First-principles data

* Pnma calcium titanate (010) deposited on Fm-3m sodium sulfide (111): r2SCAN+rVV10 with HSE06 band edges valence band offset (CaTiO3 relative to Na2S) -1.75 eV, conduction band offset (CaTiO3 relative to Na2S) -1.41 eV
* I-42m Cu2CdSiTe4(001) deposited on I4/mmm Ca4P2O(001): r2SCAN+rVV10 with HSE06 band edges valence band offset (Cu2CdSiTe4 relative to Ca4P2O) 0.13 eV, conduction band offset (Cu2CdSiTe4 relative to Ca4P2O) -0.76 eV
* P21/m titanium trisulfide (10-1) deposited on P21/c tricalcium tungstate (10-1): r2SCAN+rVV10 with HSE06 band edges valence band offset (TiS3 relative to Ca3WO6) 2.36 eV, conduction band offset (TiS3 relative to Ca3WO6) -1.18 eV
* I-42d silver indium selenide (103) deposited on I-42d silver indium sulfide (103), coincidence cell 3: r2SCAN+rVV10 with HSE06 band edges (remark: not checked against measurements) valence band offset (AgInSe2 relative to AgInS2) 0.36 eV, conduction band offset (AgInSe2 relative to AgInS2) -0.21 eV